Simulation summary

## the gas-phase reaction GeH2Et2 → GeHEt2 + H
r2SCAN-D4//PBE0-D3(BJ) results
DH_298 (bond dissociation enthalpy): 344.0 kJ/mol